{"compound": "monoclinic PbCdSn2Se4", "space_group": "P2", "method": "DFT (r2SCAN)", "remark": "doubtful: it includes the strain energy of another functional's geometry", "energy relative to the I4/mmm ordering [meV atom⁻¹]": 3.123}
{"compound": "Ti6RhCu", "space_group": "Cmmm", "method": "vdW-DF3-opt2", "remark": "doubtful: it includes the strain energy of another functional's geometry", "energy relative to the I4/mmm ordering [meV atom⁻¹]": 9.168}